Simulation summary

At the optB88-vdW//rev-vdW-DF2 level, dissociation of adsorbed SiBr3CH3 into SiBr2CH3* and Br* on Si-terminated NbSi2(10-12) (remark: not checked against measurements) shows a ΔE_rxn (species adsorbed separately) of -1.15 eV.
At the optB88-vdW//rev-vdW-DF2 level, the H-loss step Ti(NH)(a) → TiN(a) + H(a) on the N/Ti-terminated TiN(100) slab (remark: this method puts whole depositions too far uphill) shows a ΔE_rxn (species adsorbed separately) of 0.50 eV.
According to RPBE//rev-vdW-DF2, the reaction Al(C2H5)2(hfac)* → Al(C2H5)(hfac)* + C2H5* on Al-terminated θ-CuAl2(001) (hfac: hexafluoroacetylacetonate) (remark: this method puts whole depositions too far uphill) has a ΔE_rxn (species adsorbed separately) of -0.56 eV.
According to rev-vdW-DF2, the dissociation step *RuH(PF3)2 → *RuH(PF3) + *PF3 on the (0001) facet of Ru (remark: this method puts whole depositions too far uphill; a bond is so stretched that an adsorbate may be little more than its pieces; a ligand is bound by another atom than usual) has a ΔE_rxn (species adsorbed separately) of -0.50 eV.
According to optB88-vdW//rev-vdW-DF2, the Mo(110) surface reaction cyclo[C(CCH)CHCHCHCH](ad) → cyclo[C(C)CHCHCHCH](ad) + CH(ad) (remark: not checked against measurements) has a ΔE_rxn (species adsorbed separately) of -0.04 eV.
At the rev-vdW-DF2 level, the reaction CH3C(CH2)CH2* → tmm* + H* on N-terminated ε-TaN(10-11) (tmm: trimethylenemethane) (remark: not checked against measurements) shows a ΔE_rxn (species adsorbed separately) of -0.83 eV.
According to RPBE//r²SCAN+rVV10, the reaction ethanedithiol → C2H5S2* + H* (by S-H scission; ethanedithiol = 1,2-ethanedithiol) on bare W(110) surface (1.13 nm² cell) (remark: not checked against measurements) has a reaction energy to the adsorbed products, relative to the separated reactants of -2.84 eV.
At the optB88-vdW//r²SCAN+rVV10 level, the reaction N-H* + Ru(EtCp)2 → N-Ru(EtCp)* + EtCpH (Ru(EtCp)2 = bis(ethylcyclopentadienyl)ruthenium) at a full inhibitor layer of methanesulfonic acid (bound by MeSO3H + NH2* → CH3SO3* + NH3; 3.4 per nm²), less one molecule per cell, on non-crystalline Si3N4 with 4.3 surface NH2 and 4.3 surface NH per square nanometer (1.16 nm² cell) (remark: not checked against measurements; its edge-sharing tetrahedra may be unusually reactive; one patch of a glass that a learned potential made; the slab has a lower form) shows a reaction energy to the adsorbed products, relative to the separated reactants of 0.79 eV.
According to r²SCAN+rVV10, the etch step *TaBr3 + *Br → TaBr4(g) (the Ta is an adatom, and takes Br from the terrace) on Ta(110) bearing 3.3 terrace Br per nm² (1.23 nm² cell) (remark: not checked against measurements; its electronic state is in doubt) has a reaction energy to the adsorbed products, before desorption of 0.55 eV.
At the rev-vdW-DF2//r²SCAN+rVV10 level, the reaction [CHO2]* + Ru(tmm)(CO)3 → [CHO2]Ru(tmm)(CO)2* + CO (Ru(tmm)(CO)3 = tricarbonyl(trimethylenemethane)ruthenium) at a full inhibitor layer of HCOOH (bound by HCOOH + OH* → CHO2* + H2O; 1.4 per nm²) on methylated amorphous SiO2 (a model of SiOCH), with 2.8 Si-CH3 and 1.4 OH per nm² (1.45 nm² cell) (remark: not checked against measurements; one patch of a glass that a learned potential made; the slab may have a lower form) shows a reaction energy to the adsorbed products, relative to the separated reactants of 1.10 eV and an overall reaction energy, separated reactants to separated products of 1.20 eV.
At the rev-vdW-DF2//r²SCAN+rVV10 level, the etch step *PtCl + *Cl → PtCl2(g) (the Pt is an adatom, and takes Cl from the terrace) on Pt(111) with 5.6 Cl per nm² on its terrace (1.07 nm² cell) (remark: not checked against measurements; its electronic state is in doubt; the open-shell product is less sure) shows a ΔE to the separated products of 2.90 eV, a ΔE_des of the gaseous product of 3.01 eV and a desorption energy of the gaseous product from its lowest adsorbed form found of 3.29 eV.
At the r²SCAN+rVV10//rev-vdW-DF2 level, the dissociation step *CCHCH(O)CHC → *CCHCHO + *CHC on the (111) facet of Ir (remark: not checked against measurements) shows a ΔE_rxn (species adsorbed separately) of 0.01 eV.
At the HSE06-D3(BJ)//r²SCAN+rVV10 with a ωB97M-V cluster correction level, the etch step (*Si)SiHCl2 + H(g) → *Si• + SiH2Cl2(g) (H• breaking the last Si-Si back bond) on Si(111) with one H on each top Si atom (1.15 nm² cell) (remark: not checked against measurements) shows an overall reaction energy, separated reactants to separated products of -0.81 eV, an energy of the adsorbed product state with respect to the separated reactants of -1.17 eV and a ΔE_des of the gaseous product of 0.36 eV.
According to RPBE//rev-vdW-DF2, the decomposition of surface-bound CHOH to surface-bound COH and hydrogen adatom on Co(0001) (remark: not checked against measurements) has a ΔE_rxn (species adsorbed separately) of -0.68 eV.
According to RPBE//rev-vdW-DF2, dissociation of adsorbed C2H5 into C2H4* and H* on Al-terminated RuAl(100) (remark: not checked against measurements) has a ΔE_rxn (species adsorbed separately) of 0.50 eV.
At the r²SCAN+rVV10 level, the reaction AsH3 → AsH2* + H* on buckled-dimer p(2×2) phase of the clean Si0.5Ge0.5 (100) face (1.22 nm² cell) (remark: not checked against measurements; one random arrangement of the alloy) shows a reaction energy to the adsorbed products, relative to the separated reactants of -1.79 eV.
At the RPBE//rev-vdW-DF2 level, PtF* + H* → Pt* + HF* on the Si-terminated PtSi(011) surface (lattice parameters b < a < c) (remark: this method puts whole depositions too far uphill) shows a ΔE_rxn (species adsorbed separately) of 0.89 eV.
At the optB88-vdW//rev-vdW-DF2 level, Ta(CH3)4Cl* → Ta(CH3)3Cl* + CH3* on Al-terminated Al3Ta(110) (remark: this method puts whole depositions too far uphill) shows a ΔE_rxn (species adsorbed separately) of -0.85 eV.
According to r²SCAN+rVV10, the reaction Si-O + H2O → Si-OH + H-O of one molecule with one Si-O bond in amorphous-phase Na2Si2O5 (at one 1.63 Å bond picked as typical, with the attacked Si bonded to 4 O, and the leaving O to 2 Si and 1 Na at angles of 117° and 122° to the bond) (remark: this method missed its lab check on reaction energies; a learned potential made the glass; other bonds change too; the search is unsure in glasses with a metal) has a reaction energy relative to the gas-phase molecule and the pristine glass (negative = exothermic) of -0.08 eV.
According to optB88-vdW//rev-vdW-DF2, the decomposition of surface-bound Rh(CH3C(O)CHC(CH2)O)(acac) to adsorbed rhodium mono(acetylacetonate) and adsorbed CH3C(O)CHC(CH2)O on the rhodium (211) surface (acac: acetylacetonate) (remark: this method puts whole depositions too far uphill) has a ΔE_rxn (species adsorbed separately) of -0.18 eV.
According to r²SCAN+rVV10//rev-vdW-DF2, HfI2* → HfI* + I* on Si-terminated HfSi(210) (b < c < a) (remark: this method puts whole depositions too far uphill) has a ΔE_rxn (species adsorbed separately) of 1.16 eV.
According to RPBE//r²SCAN+rVV10, the reaction Ru(chd)(CO)3 → RuC8H7O2* + H* + CO* (in which further bonds part too; Ru(chd)(CO)3 = tricarbonyl(1,3-cyclohexadiene)ruthenium) on bare Cu(111) surface (0.88 nm² cell) (remark: not checked against measurements; other bonds change too) has a reaction energy to the adsorbed products, relative to the separated reactants of 1.56 eV.
At the r²SCAN+rVV10 level, the etch step F2(g) → 2 F (each on 1 Ni) (F2 breaking its F-F bond) on clean NiO(100) surface (1.38 nm² cell) (remark: not checked against measurements; no Hubbard U) shows a reaction energy with the separated reactants as the zero of energy of -4.03 eV.
At the r²SCAN+rVV10//rev-vdW-DF2 level, the MoBr4* + H* -> MoBr3* + HBr* step on the Si-terminated tetragonal MoSi2(112) slab (remark: this method puts whole depositions too far uphill) shows a ΔE_rxn (species adsorbed separately) of -0.09 eV.
According to rev-vdW-DF2, CH3OH* → CH2OH* + H* on Al/Ni-terminated NiAl(110) (remark: not checked against measurements) has a ΔE_rxn (species adsorbed separately) of 0.53 eV.
At the r²SCAN on r²SCAN+rVV10 geometries level, the reaction Si-O + HF → Si-F + H-O of one molecule with one Si-O bond in amorphous-phase Si2N2O (at one 1.68 Å bond picked for a low product, with the attacked Si bonded to 3 O and 1 N, and the leaving O to 2 Si at an angle of 89° to the bond) (remark: the same calculation in r2SCAN+rVV10 missed its lab check on reaction energies; a learned potential made the glass; other bonds change too; the molecule splits at another bond first) shows a reaction energy relative to the gas-phase molecule and the pristine glass (negative = exothermic) of -1.19 eV.
According to optB88-vdW//rev-vdW-DF2, the reaction Ti(N(CH3)2)4* + H* → Ti(N(CH3)2)3* + HN(CH3)2* on Al-terminated Al3Ti(110) (remark: this method puts whole depositions too far uphill) has a ΔE_rxn (species adsorbed separately) of -1.10 eV.
At the r²SCAN+rVV10//rev-vdW-DF2 level, C5H6(a) → C5H5(a) + H(a) on CoAl(110) (Al/Co-terminated) (remark: not checked against measurements; the slab's lower magnetic state isn't used) shows a ΔE_rxn (species adsorbed separately) of -0.09 eV.
At the RPBE//rev-vdW-DF2 level, SiH2Cl2* → SiH2Cl* + Cl* on Si/Ti-terminated Ti5Si3(0001) (remark: not checked against measurements; its magnetic state may differ from rev-vdW-DF2's; the program warned about an electronic state) shows a ΔE_rxn (species adsorbed separately) of -1.35 eV.
At the rev-vdW-DF2//r²SCAN+rVV10 level, the reaction Ru(tmm)(CO)3 → Ru(CO)3* + tmm* (Ru(tmm)(CO)3 = tricarbonyl(trimethylenemethane)ruthenium) on native-oxide model for ruthenium consisting of a disordered RuO2 layer on Ru(0001) with 3.8 OH per square nanometre (1.57 nm² cell) (remark: not checked against measurements; its electronic state is in doubt; one patch of a glass that a learned potential made) shows a reaction energy to the adsorbed products, relative to the separated reactants of -0.04 eV.
According to optB88-vdW//rev-vdW-DF2, SiCl3F(ads) → SiCl2F(ads) + Cl(ads) on Si-terminated IrSi(011) (axes b < a < c) (remark: not checked against measurements) has a ΔE_rxn (species adsorbed separately) of -1.51 eV.
At the r²SCAN+rVV10 level, the ligand transfer F* + Hacac → acac* + HF, which hands acac to the added Zr atom (originally bonded to 6 F) on β-ZrF4(100) with one added ZrF4 unit (1.54 nm² cell) (remark: not checked against measurements; a surface atom is also pulled from its site) shows an overall reaction energy, separated reactants to separated products of -0.57 eV, an energy of the adsorbed product state with respect to the separated reactants of -1.35 eV and a ΔE_des of the gaseous product of 0.78 eV.